Computed values

LiLuOF2 [Pbcm] | PBEsol | net moment 0.00 μB per atom
K2InAlS4 [I-4] | r2SCAN+rVV10 | net moment 0.00 μB per atom
KSeO3 [P2_1/m] | r2SCAN | net moment 0.00 μB per atom
βII-Li2FeSiO4 | r2SCAN | net moment 0.00 μB per atom
Sr2AuP [R-3m] | r2SCAN | net moment 0.00 μB per atom
In5BiSb4 [I-4] | r2SCAN+rVV10 | net moment 0.00 μB per atom
HgBrCl [Pnma] | r2SCAN+rVV10 | net moment 0.00 μB per atom
Li2MgSn [P63/mmc] | PBE | net moment 0.00 μB per atom
Sc6MgZnN2 [Fm-3m] | r2SCAN | net moment 0.00 μB per atom
ZnMoCl4 [C2/m] | r2SCAN+U+rVV10 | net moment 0.67 μB per atom
LaAuAl [Cmc2_1] | r2SCAN | net moment 0.00 μB per atom
CsTaF6 [R-3] | r2SCAN+rVV10 | net moment 0.00 μB per atom
LuFe2HfO6 [P2_1/m] | r2SCAN+U | net moment 0.00 μB per atom
BaFe2O4 [Imm2] | r2SCAN+U | net moment 0.00 μB per atom
CrReO5 [P4/n] | r2SCAN+U | net moment 0.00 μB per atom
RbNaPtSe2 [Cmc2_1] | r2SCAN+rVV10 | net moment 0.00 μB per atom